First-principles data

La$_{6}$Al$_{2}$GeS$_{14}$ (P3, #143); r2SCAN; electron density-of-states effective mass 5.3 mₑ; effective density of states in the conduction band at 300 K 3e+20 cm^-3; energy offset of the second conduction band from the first 0.15 eV; valence-band hole effective mass 0.91 mₑ; density of states effective mass of holes 1.1 mₑ; valence band effective density of states N$_{v}$ at 300 K 2.9e+19 cm^-3
Ag$_{2}$HfF$_{6}$ (P2$_{1}$/c, #14); r2SCAN; electron density-of-states effective mass 0.59 mₑ; effective density of states in the conduction band at 300 K 1.1e+19 cm^-3; energy offset of the second conduction band from the first 1.69 eV; valence-band hole effective mass 14 mₑ; density of states effective mass of holes 17 mₑ; valence band effective density of states N$_{v}$ at 300 K 1.8e+21 cm^-3
ZnGa$_{3}$ON$_{3}$ (P1, #1); r2SCAN; electron density-of-states effective mass 0.19 mₑ; effective density of states in the conduction band at 300 K 2e+18 cm^-3; energy offset of the second conduction band from the first 1.88 eV; valence-band hole effective mass 1.6 mₑ; density of states effective mass of holes 2.5 mₑ; valence band effective density of states N$_{v}$ at 300 K 9.9e+19 cm^-3
InWO$_{4}$F (C2/m, #12); r2SCAN; electron density-of-states effective mass 3.8 mₑ; effective density of states in the conduction band at 300 K 1.8e+20 cm^-3; energy offset of the second conduction band from the first 0.38 eV; valence-band hole effective mass 5.3 mₑ; density of states effective mass of holes 8.2 mₑ; valence band effective density of states N$_{v}$ at 300 K 5.9e+20 cm^-3